DFT results

## chromium iron bromide (CrFeBr6), two-dimensional (2D) nanosheet, +1.6% equibiaxial in-plane strain
revPBE results
remark: not the ground state
net magnetic moment μ: 1.0 μ_B/atom

## orthorhombic yttrium scandium aluminum nitride (YScAlN3) [Imm2, no. 44]
DFT (PBEsol) results
hole effective mass (harmonic mean over directions): 0.388 m_0